First-principles data

With PBEsol ΔSCF on r²SCAN+rVV10 geometries, we obtain for a surface O atom (bonded to 2 La, and to Si of the adsorbate; 0.1 Å above the adsorbate-free surface's top heavy atom) beside reacted SiHCl3 (split into Cl2HSi (on O) and Cl (on La)) on hydroxylated (0001) surface of hexagonal La2O3 with 10.0 OH groups per nm² (coverage 0.83 per nm²) (remark: its lab check passed, but had no case like this; one of several forms of this termination; the surface is metastable, as it has a lower form; the substrate's O line converged slowly; other products may be lower; a little less sure, as it converged slowly) a core-level O 1s binding-energy shift (relative to the substrate's own line) of 2.23 eV.

Calculations on one impact of a neutral 25 eV Ne atom on rearranged form of amorphous Si3N4 with NH2 and NH (incident along the normal, on a line that passes 1.12 Å from N 4.2 Å below the top and 0.41 Å from Si 5.2 Å below the top, slab at 0 K) with r²SCAN molecular dynamics (remark: not checked against measurements; one trajectory, not a mean; a learned potential made the glass) yield a kinetic energy of the reflected Ne of 4.02 eV, a share of its energy that the reflected Ne keeps of 16.1 %, an exit angle of the reflected Ne (from the normal) of 40 degrees and a scattering angle of the reflected Ne (from its incident direction) of 140 degrees.

With HSE06 on r²SCAN geometries, we obtain for Sc substituting for Si at the 90° Si-core basal Shockley partial in SiC in P6_3mc, #186 (4H polytype, Burgers vector 1/3⟨1-100⟩, line along ⟨11-20⟩, glide plane (0001), core structure: glide set, with the single-period reconstruction, one defect per 12.3 Å of line) (remark: not checked against measurements) a most stable charge state (at the core, Fermi level at mid-gap) of 0.00 e, a most stable charge state (in the bulk, Fermi level at mid-gap) of -1 e, a transition level above the bulk valence band (+1/0, at the core) of 1.38 eV, a transition level above the bulk valence band (0/-1, at the core) of 1.64 eV and a transition level above the bulk valence band (0/-1, in the bulk) of 0.38 eV.

With HISS, we obtain for the complex formed by a Zn-on-Ga antisite defect and a N atom occupying an O lattice site in InGaZnO4 in P2/m, #10 (with its cations ordered, on the O site with 2 Ga + 2 Zn neighbours at a mean 1.99 Å, net spin 2 μB at charge +2 and 1 μB at charge +1, in a metastable form at charge +1) (remark: one charge is never the lowest (negative U); this method missed its lab check) a transition level above valence band (+2/+1) of 2.43 eV and a transition level below conduction band (+2/+1) of 1.61 eV.

Calculations on an Au atom occupying a Ti lattice site in tetragonal SrTiO3 in I4/mcm, #140 (charge 0, spin 1/2, about C1 symmetry) with PBEsol on HSE06 geometries (remark: this charge is never the stable one; some of the distortion may be the host's own) yield a net spin on all the Au atoms of 0.38 electrons, a net spin on all the O atoms of 0.52 electrons, a net spin on all the Sr atoms of -0.01 electrons and a net spin on all the Ti atoms of 0.11 electrons.

With r2SCAN, we obtain for an O atom (bonded to 2 In and 2 Zn; 3.48 Å from the defect) at two interstitial H from a split H2 (charge 0; as one H on metal and a hydroxyl; the metals nearest to either H are Zn at 1.7 Å, In at 2.1 Å, In at 2.6 Å, In at 2.8 Å and In at 2.9 Å) in non-crystalline In-Zn oxide of metal composition In:Zn = 2:1 (remark: not checked against measurements; a learned potential made the glass; with the core hole its sign may differ) an initial-state O 1s binding-energy shift (relative to its element's mean in the defect-free film) of 0.07 eV and an initial-state O 1s binding-energy shift (relative to the same atom without the defect) of 0.29 eV.

With r2SCAN, we obtain for an added Sb atom in a-Ru80P20 (relaxed from the largest voids, mean over sites) (remark: a learned potential made the glass) a Bader charge of Sb (at rest) of 0.48 e, a Bader volume of Sb (at rest) of 16.9 Å³, a magnetic moment of Sb (at rest) of 0 μB and a distance from Sb to its nearest atom (at rest) of 2.58 Å.

Calculations on the elementary reaction Al(CH3)2Cl(ads) + ZrBr4(ads) → Al(CH3)2BrCl(ads) + ZrBr3(ads) on the Al-terminated (110) surface of ZrAl3 (D0_23) with RPBE//rev-vdW-DF2 (remark: this method puts whole depositions too far uphill) yield a reaction energy (each species adsorbed separately) of 0.43 eV.